When an O atom (bonded to 4 In; 3.52 Å from the defect) at interstitial H (charge +1; as a hydroxyl; nearest metals Zn at 2.6 Å, In at 2.7 Å, In at 2.8 Å, Ga at 3.2 Å and Ga at 3.2 Å) in InGaZnO4 in a low-density amorphous state at 5.53 g/cm³ is calculated with LAK on r2SCAN geometries (remark: such values missed their lab check; a learned potential made the glass; includes a lasting rearrangement of the glass; the sign means little, as η is near 1), the C_Q(¹⁷O) is 0.48 MHz. We ran r²SCAN on an O atom (bonded to 1 In and 2 Ga; 3.61 Å from the defect) at interstitial H (charge -1; as H on metal; nearest metals Ga at 1.7 Å, Zn at 1.7 Å, In at 3.0 Å, Ga at 3.0 Å and In at 3.2 Å) in amorphous In-Ga-Zn oxide (In:Ga:Zn = 2:2:1) (remark: such values missed their lab check; a learned potential made the glass; usually not the lowest form at this charge; includes a lasting rearrangement of the glass; the sign means little, as η is near 1) and found that its C_Q(¹⁷O) is 3.28 MHz and its asymmetry ηQ of the quadrupole coupling tensor is 0.92.